First-principles data

At the an optimally tuned hybrid (PBE-based, with a spin-orbit correction) level, ordered CsBr1.5Cl1.5 (space group #160) shows a calculated excess of the least direct gap over the band gap, by the optimally tuned hybrid of 0.19 eV.

As measured, NaHS (R-3m) has a formation enthalpy of -56.3 kcal/mol. At the DFT (r2SCAN) level, NaHS (space group #11) shows a formation energy of -0.81 eV/atom.

At the hybrid DFT (HSE06) level, GaGe2P (space group #160) shows a calculated band gap of 1.17 eV.

At the hybrid DFT (HSE06) level, (C3H9S)2(B12H12) (space group #148) shows a calculated least direct gap of 6.18 eV.

At the DFT (r2SCAN) level, Pb2BeTeO6 (space group #225) (remark: without LO-TO splitting) shows a highest zone-center phonon frequency of 714 cm-1.

According to DFT (r2SCAN), Be(OH)F (space group #31) has an energy above competing phases of 60 meV/atom.

At the r2SCAN+D4, averaged at 300 K level, HgICl (space group #59) shows a mean hole mass of 1.27 mₑ.

According to r2SCAN+rVV10, SrAgP (space group P-6m2) has a formation energy of -0.84 eV/atom.